| crystal | space group | case | theory | remark | specific surface energy [J m-2] |
|---|---|---|---|---|---|
| Mo2N3(010) slab | No. 8 | 12.8 Å film | optB88-vdW | doubtful: it includes the strain energy of another functional's geometry | 2.55 |